Simulation summary

| compound | symmetry | system | theory | remark | result |
|---|---|---|---|---|---|
| ZrCuAl (11-20) surface | P-6m2, No. 187 | 8.4 Å slab | r2SCAN | - | electron work function 4.3 eV |
| Ti3VO6 | R3, No. 146 | - | SevenNet-l3i5 (machine-learned potential) | - | V/N 11 Å^3/atom |
| SbAs3Se8 | Cm | - | r2SCAN+D3(BJ) | - | formation energy per atom -0.1 eV/atom |
| In4Ga2P3Sb3 | P1, No. 1 | - | r2SCAN | - | lattice parameter a 6.076 Å; b-axis lattice constant 6.112 Å; unit cell dimension c 9.536 Å |
| Ni8Cu3 | C2/m, No. 12 | - | EAM (force field) | - | V/N 11 Å^3/atom |
| wurtzite-stannite Ag2ZnSiS4 (010) surface | - | 13.8 Å slab | r2SCAN | - | CBM depth below vacuum 3.4 eV |
| ordered Mg0.5Zn0.5La2 | P4/mmm, No. 123 | Al atom occupying a Mg lattice site (Al(Mg)), 1 of 4 replaced | MS0 | doubtful: it includes the strain energy of another functional's geometry | substitution energy E_sub -0.5 eV |
| TiMn2S6 | C2/m, No. 12 | - | r2SCAN+rVV10 | - | average layer spacing d_avg 5.832 Å |